According to RPA@r2SCAN, MoAs in P-6m2 has a ΔHf of -0.28 eV per atom.
According to DFT-PBEsol, tetragonal Al5Ir in #123 has a ΔHf of -0.29 eV per atom.
According to DFT-PBEsol, monoclinic BiHg2SbAs2 in #6 (1:1 superlattice) has a ΔHf of 0.08 eV per atom.
According to BEEF-vdW, monoclinic Al3ZrHf in #5 (4:4 superlattice) has a ΔHf of -0.48 eV per atom.